DFT results

We ran r²SCANh on MnGe₂Se₄ (Pnma, No. 62) and found that its magnetic moment is 0.00 μ_B/atom.

We ran r²SCAN on AlGeS (Cmcm, No. 63) and found that its magnetic moment is 0.00 μ_B/atom.

When Fe₁₂Li₂P₇ (P-6, No. 174) is calculated with r²SCAN (remark: the magnetic order is undecided), the magnetic moment is 0.00 μ_B/atom.

We ran r²SCAN on Tb5GeSi2 (I4/mcm) (remark: 4f moments left out; the magnetic order is undecided) and found that its magnetic moment is 0.17 μ_B/atom.